Computed values

The (11-20) facet of ScIn2GaN4 [R-3m, no. 166] (4.8 Å film) was studied in r²SCAN (remark: doubtful: it includes the strain energy of another functional's geometry), where its surface energy equals 2.20 J/m².
Within PET-OMat-S (machine-learned potential), the (100) facet of PtPdGe2 [Pmn21, no. 31] (9.1 Å film) is found to have a surface energy of 1.00 J/m².
Within r²SCAN, the (001) facet of rutile chromium dioxide (7.2 Å film) (remark: doubtful: it includes the strain energy of another functional's geometry) is found to have a surface energy of 1.77 J/m².
Within PBE, the (001) facet of orthorhombic lanthanum indate [Pnma, no. 62] (8.7 Å film) is found to have a surface energy of 1.01 J/m².
Within LDA, the (001) facet of TiCoSi [Pnma, no. 62] (10.2 Å film) is found to have a surface energy of 3.19 J/m².
Within r2SCAN+rVV10, the (100) surface of LuCoMnSi2 [I-4m2] (7.7 Å film) (remark: doubtful: it includes the strain energy of another functional's geometry) is found to have a surface energy of 2.27 J/m².
Within PBE, the (11-20) facet of MgCd2Te3 [P3m1, no. 156] (9.3 Å film) is found to have a surface energy of 0.23 J/m².
Within r²SCAN, the (10-10) surface of Al2InGa3Sb6 [P31m] (13.1 Å film) is found to have a surface energy of 0.51 J/m².
Within RPBE, the (010) facet of Ba3Cd2As4 [C2/m, no. 12] (9.3 Å film) (remark: doubtful: it includes the strain energy of another functional's geometry) is found to have a surface energy of 0.62 J/m².
The (110) facet of Fe3NiB2 [Fmm2, no. 42] (7.0 Å film) was studied in LDA, where its surface energy equals 3.18 J/m².
Within CHGNet 0.3.0+D3(BJ) (machine-learned potential), the (11-20) surface of MgZnO2 [R-3m] (4.6 Å film) is found to have a surface energy of 2.02 J/m².
The (11-20) surface of Ga2NP [P3m1] (5.3 Å film) was studied in vdW-DF-C09 (remark: doubtful: it includes the strain energy of another functional's geometry), where its surface energy equals 0.86 J/m².